First-principles data

r2SCAN with independent particles and HSE06's gap, at long wavelengths gives ZnGa4Se5 (space group P3m1, #156) a long-wave birefringence by independent particles of 0.015 and a long-wave refractive index by independent particles of 2.71. r2SCAN+rVV10 with independent particles and HSE06's gap, at long wavelengths gives In8TeS7 (space group R3m) a long-wave birefringence by independent particles of 0.142 and a long-wave refractive index by independent particles of 2.61. r2SCAN with independent particles and HSE06's gap, at long wavelengths gives Tl11Nb3O12(TeO3) (space group R3, #146) a long-wave birefringence by independent particles of 0.013 and a long-wave refractive index by independent particles of 2.08. an independent-particle absorption spectrum (r2SCAN+rVV10, shifted to HSE06's gap) gives K2Se3 (space group Cmc21) a long-wave birefringence by independent particles of 0.799, a spread of the onset of absorption between polarisations of 0.41 eV, a long-wave refractive index by independent particles of 2.40, an electronic permittivity by independent particles of 5.78, a limiting solar efficiency of a film 100 nm thick of 21.8 % and a computed height of the onset of absorption above the band gap of 0.13 eV. r2SCAN with independent particles and HSE06's gap, at long wavelengths gives Ba2Pb2ZrO6 (space group R-3, #148) a long-wave birefringence by independent particles of 0.022 and a long-wave refractive index by independent particles of 2.02. r2SCAN+rVV10 with independent particles and HSE06's gap, at long wavelengths predicts that Na2Cu2SeS (space group Pmmn, #59) has a long-wave birefringence by independent particles of 0.497 and a long-wave refractive index by independent particles of 2.49. In experiments on GaSe (phase not stated), the size of the birefringence is 0.373 (single crystal, negative uniaxial) and the refractive index is 2.75 (single crystal, at 1547 nm). r2SCAN with independent particles and HSE06's gap, at long wavelengths gives 2H β-gallium selenide a long-wave birefringence by independent particles of 0.021 and a long-wave refractive index by independent particles of 2.70. r2SCAN with independent particles and HSE06's gap, at long wavelengths predicts that CuSbTeSe (space group Pnma, #62) has a long-wave birefringence by independent particles of 0.312 and a long-wave refractive index by independent particles of 3.71.